Calculated properties

1. WMoRu6 [P-6m2], +3% biaxial strain in the (0001) plane, other dimensions held: DFT (LDA) D(E) averaged from about 0.2 eV below to about 0.2 eV above EF 1.062 states/eV per atom
2. hexagonal MnPtP [No. 189]: rev-vdW-DF2 (remark: doubtful: it includes the strain energy of another functional's geometry) heat of formation -0.31 eV/atom
3. orthorhombic MoWO5 [No. 51]: DFT-PBE mass per unit volume 6.941 g cm⁻³, mean nearest-neighbor separation 1.904 Å, unit cell dimension a 7.288 Å, b lattice parameter 3.805 Å, length of lattice vector c 6.208 Å, mean Mo-site bond distance (CN = 6) 1.988 Å
4. monoclinic CoCu3 [No. 12]: EAM (force field) min. optical phonon freq. at Γ (imag. as negative) 112.7 cm-1